Simulation summary

* SrSO₃ [P2₁/m, No. 11]: DFT-LDA (remark: doubtful: it includes the strain energy of another functional's geometry) heat of formation -2.53 eV per atom; vs measured: SrSO3 (phase not stated): formation enthalpy = -1177 kJ/mol (298 K)
* PtZrSb₂Br₂ [Pm, No. 6]: rVV10 heat of formation -0.63 eV per atom
* GaLaMg [P-62m, No. 189]: DFT (PBE) heat of formation -0.49 eV per atom
* Pt2Mo-type Ni₂V [Immm, No. 71]: DFT (PBEsol) heat of formation -0.26 eV per atom
* AlGaInP₃ [Cm, No. 8]: DFT (PBE) heat of formation -0.42 eV per atom
* ZrBaO₃ [I4/mcm, No. 140]: r2SCAN meta-GGA heat of formation -3.60 eV per atom; vs measured: ZrBaO3 (Pm-3m): formation enthalpy = -1779.4 kJ/mol
* NaAgPtH4 [I-4m2]: DFT (PBEsol) heat of formation -0.13 eV per atom
* In₂ZnTe₄ [I-42m, No. 121]: DFT (PBE) (remark: doubtful: it includes the strain energy of another functional's geometry) heat of formation -0.38 eV per atom
* Ti₄Sr₂PbBaO₁₂ [P4/mmm, No. 123]: MACE-MPA-0+D3(BJ) (machine-learned potential) heat of formation -3.15 eV per atom
* SnZrS₂Se₂ [Pm, No. 6]: rev-vdW-DF2 (remark: doubtful: it includes the strain energy of another functional's geometry) heat of formation -0.93 eV per atom
* Ge₄OS₃ [Pm, No. 6]: r2SCAN meta-GGA (remark: doubtful: it includes the strain energy of another functional's geometry) heat of formation -0.43 eV per atom
* In₃AlP₂AsSb [Cm, No. 8]: PET-OMAD-S (machine-learned potential) heat of formation -0.18 eV per atom
* RbKCu2O4 [Amm2]: PW91 (remark: doubtful: it includes the strain energy of another functional's geometry) heat of formation -1.04 eV per atom
* Sb4As3Br3 [C2/m]: PET-MAD-S 1.6 (machine-learned potential) (remark: doubtful: it includes the strain energy of another functional's geometry) heat of formation -0.20 eV per atom
* chalcopyrite CdGeAs₂ [I-42d, No. 122]: SevenNet-0 (machine-learned potential) heat of formation -0.10 eV per atom; vs measured: formation enthalpy = -64.8 kJ/mol, or -0.168 eV/atom
* Cu₅Ni [C2/m, No. 12]: r2SCAN meta-GGA (remark: doubtful: it includes the strain energy of another functional's geometry) heat of formation 0.01 eV per atom